Calculated properties

DFT-r2SCAN gives Ba5Mn6C2P6 (Cm) a net magnetic moment of 0.00 μB per atom.

DFT-r2SCAN predicts that BiAuSrBa (P4/nmm) has a net magnetic moment of 0.00 μB per atom.